CaF2 (space group Fm-3m), La on Ca's site next to O on F's site, in its lowest form at each charge / HSE06 (remark: not checked against measurements) / elastic dipole P at charge 0, with Pij = P δij (positive for expansion of the host): 5.4 eV
elementary step NH₂* → NH* + H* at the Si/Ti-terminated (0001) surface of Ti₅Si₃ / r²SCAN+rVV10//rev-vdW-DF2 (remark: not checked against measurements; run without spin, with rev-vdW-DF2's change with spin added; the program warned about an electronic state) / ΔrE for separately adsorbed species: -1.90 eV
interstitial H in non-crystalline In-Ti oxide of metal ratio In:Ti = 5:1, 3-site average, hydroxyl O surrounded by 2 In and 1 Ti / HSE06 (remark: a learned potential made the glass; not checked against measurements) / minimum one-hop energy barrier, proton to another O atom, q = +1: 0.76 eV
isolated Zn adatom at a close-packed step edge of Al(100) / transition-state theory on r²SCAN+rVV10 (remark: this method missed its lab check on barriers) / terrace hopping rate per path at 25 °C: 4.8 s⁻¹ / terrace hopping rate per path at 100 °C: 1300 s⁻¹ / terrace hopping rate per path at 250 °C: 750000 s⁻¹ / terrace hopping rate per path at 400 °C: 2.6e+07 s⁻¹
Al(N(CH3)3) adsorbed on Al-terminated NiAl(100) / rev-vdW-DF2 / shortest Al_ads–Al_surf distance: 2.60 Å / Al-N bond length of the adsorbed species: 2.08 Å / C-N bond length of the adsorbed species: 1.48 Å
α-cristobalite SiO₂(101) surface with 2.4 OSi(CH3)3 and 2.4 OH groups per nm², C atom (in CH2; bonded to 2 H, and to C and Si of the surface) of reacted CH2 (turned into C2H5 (with CH3 from the slab, on Si)), adsorbed at an areal density of 0.61/nm² / PBEsol ΔSCF on r²SCAN+rVV10 geometries (remark: its lab check passed, but had no case like this; one of several forms of this termination; other products may be lower) / C 1s binding energy (referenced to the vacuum level of the adsorbate-free surface, calibrated to one measured line): 288.86 eV
Si(100)-(2×1), with one Cl on each dimer atom, Ti atom (in I3Ti; bonded to 3 I, and to Cl of the surface) of reacted TiI4 (split into ClI3Ti (with Cl from the slab, with no bond to the surface) and I (on Si)), coverage 0.85 per nm² / r²SCAN ΔSCF on r²SCAN+rVV10 geometries (remark: not checked against measurements; other products may be lower; less sure, as electrons probably drifted into a level that the hole pulls down; less sure for a transition metal in a compound) / core-level Ti 2p3/2 binding-energy shift (relative to Ti bonded to 4 I in gaseous titanium tetraiodide): -0.65 eV / final-state (screening) part of the Ti 2p3/2 shift (relative to Ti bonded to 4 I in gaseous titanium tetraiodide): -0.94 eV
otherwise clean InSb(110) surface, reaction PH3(g) + Cl* → PH2* + HCl(g) (exchange with a surface group; the molecule's H atom bonds to the surface group's Cl atom, and the rest of the molecule stays on the surface) at a surface In atom, next to an H-covered Sb atom, in-plane cell area 1.80 nm² / RPBE//r²SCAN+rVV10 (remark: not checked against measurements; the barrier may be largely the molecule's release from another site; the saddle may be that of another motion) / ΔE‡ (from the adsorbed state): 1.16 eV / saddle-point energy relative to the separated reactants: 0.92 eV / barrier for the back reaction of the adsorbed products: 0.03 eV / overall activation energy, largest rise from any state to a later one, with desorption included: 1.21 eV
additional germanium atom in the amorphous WSi₂ matrix, relaxation started from the biggest holes in the network, averaged over sites / RPBE on r²SCAN geometries (remark: the same calculation in r2SCAN missed its lab check; a learned potential made the glass; other atoms move most in some hops; single hops understate the barrier to diffusion) / lowest single-hop migration barrier: 0.77 eV / E_sol at the saddle point of the easiest hop, referenced to bulk Ge: 1.88 eV
NH₃* → NH₂* + H* on acac-precovered Mo(110) (2.3 acac/nm²), 1.75 nm² cell, acac: acetylacetonate / RPBE//rev-vdW-DF2 (remark: the layer has a lower arrangement that the search missed) / Ea from the adsorbed reactant: 0.95 eV
Cu (copper) (space group Fm-3m), Co_Cu-H_i pair, 3.99 Å pair in a 108-site cell, 1 host atom common to both first shells, H–Cu coordination number 6 / r2SCAN / excess relaxation volume of the pair over the two separated defects combined: 0.0 Å3 / maximum displacement d_max of the host atoms: 0.04 Å / QTAIM atomic charge q(Co): 0.20 e / closest Co-Cu contact: 2.51 Å / off-centre shift of cobalt relative to its lattice site: 0.01 Å / QTAIM atomic charge q(H): -0.28 e
bixbyite indium(III) oxide, pair made of carbon substituting for oxygen and a hydrogen interstitial defect, μ_tot(q = +3) = 0 μB, μ_tot(q = +2) = 1 μB, q = +3 in a metastable atomic configuration / r2SCAN (remark: it has rearranged away from the named sites; one charge is never the lowest (negative U); from an extrapolated curve; such values missed their lab check) / relaxation energy in charge state +2, from the equilibrium geometry of charge state +3: 1.13 eV / Huang–Rhys factor on the q = +2 potential energy surface, starting from the q = +3 structure: 37
cristobalite-like germanium diselenide (space group I-42d), gold substituting for germanium / r²SCAN+rVV10 with HSE06 band edges (remark: spin-orbit coupling matters here, and is left out; less sure for a partly filled d or f shell; a charge may not be stable) / (2+/1+) level relative to the valence band maximum: 0.06 eV / (2+/1+) level's depth below the conduction band minimum: 2.32 eV / (2-/3-) level relative to the valence band maximum: 2.21 eV / (2-/3-) level's depth below the conduction band minimum: 0.16 eV
gas-phase ligand exchange Rh(hfac)(CO)2 + BH3 → RhH(CO)2 + BH2OC(CF3)(CHC(CF3)(O)), hfac: hexafluoroacetylacetonate / ωB97X-D3(BJ) / entropy of the singlet transition state for step 2 of 2 relative to the separated reactants at 298 K and 1 bar: -151.1 J/(mol K) / zero-point vibrational energy (ZPVE) of the transition state relative to the separated reactants for singlet step 2 of 2: 9.8 kJ/mol
Ge(100)-(2×1), with one H on each dimer atom, etch step (*Ge)2GeF2 + HF(g) + NH3(g) → (*Ge)GeF3 + *GeH + NH3(g) (HF breaking the Ge-Ge back bond, with NH3 as the proton's relay; once the site has reacted with 1 HF), 1.28 nm² cell / transition-state theory on rev-vdW-DF2//r²SCAN+rVV10 (remark: r2SCAN+rVV10 missed its lab check on barriers) / common logarithm of the rate coefficient in s⁻¹ for crossing the barrier from the adsorbed state at 25 °C: -10.9 / common logarithm of the rate coefficient in s⁻¹ for crossing the barrier from the adsorbed state at 250 °C: -1.0 / common logarithm of the rate coefficient in s⁻¹ for crossing the barrier from the adsorbed state at 600 °C: 4.3
A-type lanthana, pair made of nitrogen substituting for oxygen and a hydrogen interstitial defect, charge +1, spin 1/2, on the O site with 6 La at a mean 2.73 Å, about C1 symmetry, nucleus: N with 1 H at 1.03 Å and 6 La at 2.78 to 2.92 Å, part of the defect and with the most spin / PBEsol on HSE06 geometries (remark: this charge is never the stable one; another electronic state than HSE06's) / ¹⁴N Fermi contact hyperfine constant: 13.2 MHz / dipolar hyperfine coupling T of ¹⁴N (A∥ = A_iso + 2T): -14.1 MHz / ¹⁴N quadrupole coupling constant e²qQ/h: 3.97 MHz / spin density integrated over the atom's Voronoi cell: 0.618 electrons
monoclinic (P21/c) Hf0.5Zr0.5O2 with Ca on 3.12% of the cation sites and Ta on 6.25% of the cation sites, stress-free, one quasi-random Zr15Hf14Ta2CaO64 cell / r2SCAN (remark: not checked against measurements) / ΔE relative to the polar Pca2_1 phase: -52.8 meV per formula unit
Ga-Zn-O in the amorphous phase (Ga:Zn at. ratio 1:5), O atom (bonded to 1 Ga and 3 Zn; 3.32 Å from the defect) at interstitial H (charge -1; as a hydroxyl; nearest metals Zn at 2.2 Å, Zn at 2.3 Å, Zn at 2.3 Å, Zn at 2.4 Å and Zn at 2.5 Å) / LAK on r²SCAN geometries (remark: such values missed their lab check; a learned potential made the glass; it may ionize in a larger cell; metals trap two of the electrons, and in HSE06 such forms are almost never as stable as charge +1) / ¹⁷O NMR quadrupolar coupling parameter C_Q: 3.03 MHz
NiSi (space group Pnma), free-standing 1.28 nm thick (100) film, 20 atomic layers, both faces Si-terminated and cut 0.87 Å above the next Ni layer, with 5.4 Cl atoms/nm² adsorbed in an ordered layer on the top face / r2SCAN / z(Cl) − z(highest film atom): 1.50 Å / shortest Cl–Si adsorbate–substrate distance: 2.13 Å / shortest Cl–Ni adsorbate–substrate distance: 2.40 Å
clean (-111) face of ZrO₂ in the monoclinic phase, Cl atom (bonded to Si) of intact adsorbed SiHCl3, adsorbed at an areal density of 0.75/nm² / PBEsol ΔSCF on r²SCAN+rVV10 geometries (remark: not checked against measurements; at best metastable, as a reacted form is lower) / Cl 2p3/2 XPS chemical shift referenced to the Cl atom bonded to Si in the free SiHCl₃ molecule: -2.43 eV
2H-molybdenum disulphide, pair made of carbon substituting for sulfur and tungsten substituting for molybdenum, 2H polytype, at the measured lattice, charge 0, atom: Mo with 1 C at 2.02 Å and 5 S at 2.41 to 2.44 Å, 2.0 Å from the defect / r²SCAN ΔSCF (remark: such values missed their lab check, which had only other elements) / EB(Mo 3d) − EB(Mo 3d, perfect crystal): -0.17 eV / Mo 3d BE shift due to initial-state effects, relative to the perfect lattice: -0.19 eV / core-hole screening component of the molybdenum 3d XPS chemical shift vs. the defect-free crystal: 0.02 eV
ZnInGaO4 (space group R3m), W on In's site, ordered model, charge +3, no free-carrier scattering, 1e20 defects/cm³ / HSE06 (partly with r²SCAN force constants) + T-matrix and Boltzmann transport (remark: the same calculation in r2SCAN missed its lab check on dopants that give free carriers; the defect's scattering is probably a little low; the change in the bonds probably reaches beyond the atoms calculated; the real, disordered material conducts heat much less well) / average phonon-defect scattering rate at 1 THz due to force-constant changes only: 2.4 ns⁻¹ / average phonon-defect scattering rate at 1.5 THz due to force-constant changes only: 53 ns⁻¹
hydroxylated α-Al2O3(0001), with 15.3 bridging OH per nm², surface O atom (bonded to H and 2 Al, and to Ni of the adsorbate; donating 2 H bonds to O; level with the adsorbate-free surface's top heavy atom; one of 2 alike) beside the adsorbed product of the step O-H* + NiCp2 → O-Ni(C5H5)* + CpH, coverage 0.73 per nm² / r²SCAN+rVV10 (remark: the product may have lower forms) / r(O-H): 0.98 Å / shortest O-Al bond distance: 1.83 Å / longest O–Al bond: 2.03 Å / d(O–Ni_ads): 2.11 Å / shortest H···O distance as hydrogen-bond donor: 1.98 Å
O* on Ir(111) precovered with 1.9 hfac/nm², 1.61 nm² cell, hfac: hexafluoroacetylacetonate / rev-vdW-DF2 / d(O_ads–Ir_surf), shortest: 2.05 Å
monoclinic HfO2 (space group P21/c), Si on Hf's site next to interstitial Cu, charge -1, atom: Si with 3 O at 1.68 to 1.73 Å and 1 Cu at 2.16 Å, part of the defect / r²SCAN ΔSCF (remark: such values missed their lab check; the frozen core may make Si's shifts 10 to 20% too large) / ΔEB(Si 2p) relative to Si_Hf (q = 0): -2.85 eV / initial-state Si 2p binding-energy shift with respect to the Si_Hf defect with charge 0: -2.52 eV / core-hole screening contribution to the Si 2p binding-energy shift with respect to substitutional Si_Hf with charge 0: -0.33 eV
regular Si-O bond near the interface of monoclinic HfO₂(001) on amorphous SiO₂, 0.6 Å into the amorphous SiO2 from interface 1, total charge 0, reaction: Si-O + a free H atom → Si• + H-O / r2SCAN (remark: one path at one site in one model; the bonds that change differ from those named; only H's modes are counted, with one too many at the saddle; not checked against measurements) / change in forward barrier height due to zero-point energy, for hydrogen: 0.057 eV / ZPE(TS) − ZPE(initial state), D isotope: 0.040 eV / change in reverse barrier height due to zero-point energy, H case: -0.230 eV / zero-point vibrational energy correction to the reverse activation barrier, deuterium isotope: -0.163 eV / reaction-energy shift from zero-point motion for ¹H: 0.287 eV / difference in zero-point energy between products and reactants, with deuterium: 0.203 eV
isolated Ta adatom on Pt(111) under 1.5% biaxial compressive strain / r²SCAN+rVV10 (remark: not checked against measurements; the program warned about an electronic state) / lowest-barrier direction's hop activation energy: 0.153 eV
isolated Co adatom on a pseudomorphic Cu monolayer on Ru(0001) / r²SCAN+rVV10 (remark: functionals disagree on its spin; the added element's arrangement is assumed) / hcp-site energy referenced to the fcc site: 0.013 eV
AlN (aluminum nitride), pair made of lithium substituting for aluminum and yttrium substituting for aluminum, charge -2, atom: Y with 5 N at 2.08 to 2.74 Å, part of the defect / r²SCAN ΔSCF (remark: such values missed their lab check, which had only other elements) / ΔEB(Y 3d) relative to Y_Al (q = 0): -1.29 eV / initial-state Y 3d binding-energy shift with respect to the Y_Al defect with charge 0: -1.27 eV / core-hole screening contribution to the Y 3d binding-energy shift with respect to substitutional Y_Al with charge 0: -0.02 eV
β-gallium(III) oxide, iron substituting for gallium, octahedrally coordinated Ga site, +1 charge state, spin with 2 unpaired electrons / HSE06 / d(Fe–O) to the closest O atom: 1.85 Å / spring constant for stretching between iron and the closest oxygen atom: 7.4 eV/Å² / Fe–O distance (2nd to 3rd nearest O atoms): 1.88 Å / bond-stretching force constant between iron and each of its 2nd to 3rd closest oxygen atoms: 7.6 eV/Å² / separation between iron and its 4th closest neighboring oxygen atom: 1.89 Å / Fe–O stretching force constant for the 4th nearest O atom: 6.1 eV/Å²
dissociative step Si₂Cl₆* → 2 SiCl₃* on the Si-terminated NbSi₂(10-12) slab precovered to 3.9 Si nm⁻², A = 1.53 nm² / optB88-vdW//rev-vdW-DF2 (remark: the same calculation in rev-vdW-DF2 missed its lab check on clean surfaces' barriers; the surface itself rearranges; the search may have missed a lower arrangement of the layer; DFT didn't follow the whole path) / reverse activation barrier from the separately adsorbed products: 1.96 eV
GaN (gallium(III) nitride), pair made of aluminum substituting for gallium and a vacant gallium site, μ_tot(q = +1) = 2 μB, μ_tot(q = 0) = 3 μB, q = +1 in a metastable atomic configuration / r2SCAN (remark: may be a broken-symmetry spin state; the spin is unsure; such energies were too low in their lab check) / vertical emission energy for radiative capture of an electron by the defect in charge state +1: 2.04 eV / optical ionization energy (vertical) for hole detrapping from charge +1: 0.32 eV